DFT results

Within HSE06, Al substituting for Ge in GeSi11 (R3) (1 in 4) (remark: doubtful) is found to have a substitution energy of 1.02 eV.
A (101) film of Co₄Fe₂CGe₂ (t_film ≈ 12 Å, surface ∥ parent {111}_cubic, outermost Co → Rh) was studied in r2SCAN, where its density of states within about 0.2 eV of the Fermi level equals 0.549 states/eV per atom, its spin polarisation near the Fermi level equals -35.10 % and its largest spin moment on one atom equals 2.719 μB.
A W dopant on a Ta site (W_Ta) in rhombohedral CuCo₃NbTa (R3m) (1/4 substitution) was studied in r2SCAN, where its substitution energy equals 0.78 eV.
Within HSE06, a Co dopant on a Ga site (Co_Ga) (4-fold site) in monoclinic VGa₄O₈ (C2/m) (1/8 substitution) (remark: doubtful: it includes the strain energy of another functional's geometry) is found to have a substitution energy of 2.11 eV.
Within HSE06, the trigonal HfGa₂CdO₆(112̄0) surface (P3̄m1) (d_slab = 6.8 Å) is found to have a theoretical band gap of 3.31 eV.
A neutral Pt-on-Fe antisite defect (Pt_Fe) (next to 6 Ni, 4 Pd and 2 Pt) in monoclinic Ni₅Pd₃PtFe₃ (Pm) (24 atoms/cell) was studied in PBEsol, where its density of states within about 0.4 eV of the Fermi level equals 0.939 states/eV per atom, its spin polarisation near the Fermi level equals -48.88 %, its net spin moment of the cell equals 24.32 μB and its largest spin moment on one atom equals 3.070 μB.
Within mBEEF, a (001) film of MgRhZn (about 14 Å thick (on the ordered crystal's own axes), with Cd for the outermost Mg) is found to have a theoretical band gap of 0.00 eV.
Within LDA, hexagonal AlB₂ (P6/mmm) is found to have a density of states within about 0.4 eV of the Fermi level of 0.126 states/eV per atom.
Pd4Se2Te5S (P1) was studied in r2SCAN+rVV10 (remark: doubtful: it includes the strain energy of another functional's geometry), where its energy of mixing from Pd2SeS3 and Pd2SeTe3 in the P21 structure equals 19.72 meV/atom.
Within vdW-DF-cx, a neutral missing Ti atom (v_Ti) in tetragonal NbTi₂Ge₂ (P4/mbm) (40-atom cell, chemical potentials of the pure elements) (remark: doubtful: it includes the strain energy of another functional's geometry) is found to have a formation energy of 3.19 eV.
tetragonal SrB₂C₂ (I4/mcm) was studied in GAM, where its elastic constant C33 equals 157.6 GPa, its elastic constant C44 equals 53.48 GPa, its Poisson's ratio (Hill average) equals 0.211, its longitudinal speed of sound in a polycrystal equals 8.254 km/s, its transverse speed of sound in a polycrystal equals 4.995 km/s and its elastic Debye temperature equals 718.9 K.
Within r2SCAN+SOC, an As dopant on a Ge site (As_Ge) (site 1 of 2) in tetragonal AuY₈Ge₅ (I4̄) (1/10 substitution) is found to have a density of states within about 0.4 eV of the Fermi level of 0.481 states/eV per atom.
Within PBEsol, tetragonal Ca₃PBrCl₂ (P4/mmm) is found to have a bulk modulus of 42 GPa.
The neutral Ru self-interstitial (Ruᵢ) in trigonal RuBaSbO₆ (P312) (27-atom cell, chemical potentials of the pure elements) was studied in MACE-MPA-0 (machine-learned potential), where its formation energy equals 2.52 eV.
the trigonal SnFe₅(101̄0) surface (P3̄m1) (d_slab = 7.1 Å) was studied in HISS, where its density of states within about 0.2 eV of the Fermi level equals 0.209 states/eV per atom, its spin polarisation near the Fermi level equals -3.78 % and its largest spin moment on one atom equals 3.100 μB.
A neutral S-on-Cu antisite defect (S_Cu) in hexagonal CuKS (P6₃/mmc) (24-atom cell, chemical potentials of the pure elements) was studied in PBEsol, where its formation energy equals 0.92 eV.